Task: estimate the WC result for V$_8$Ir (I4/mmm).
Answer: density of electronic states g(E) within roughly 0.2 eV on either side of the Fermi level 1.115 states/eV per atom

Task: estimate the Stillinger-Weber (force field) result for Cd$_6$S$_3$Se$_2$Te (P31m).
Answer: lowest Γ-point phonon frequency excluding acoustic modes (imaginary reported as negative) 79.46 cm^-1